Calculated properties

## ZnO(10-10) with an YZn12 overlayer
r²SCAN results
γ_int: 0.00 J/m^2

## a-HfO2 with a crystalline Ni3Cd overlayer, with 2 O/nm² at the interface
r²SCAN results
remark: a learned potential made the glass; this method failed its lab check
effective work function of the metal on the dielectric: 4.611 eV

## cubic CdS(110)/cubic CuI(110) junction
r2SCAN+rVV10 with dielectric-dependent hybrid r2SCAN band edges results
remark: not checked against measurements
valence band offset ΔEv (positive if lower in CuI): -1.34 eV
conduction band offset ΔEc (positive if lower in CuI): -1.67 eV

## GaN(0001) with a Rh overlayer
r2SCAN with HSE06 band edges results
remark: this method failed its lab check
Schottky barrier height for electrons: 1.78 eV
Schottky barrier height for holes: 1.38 eV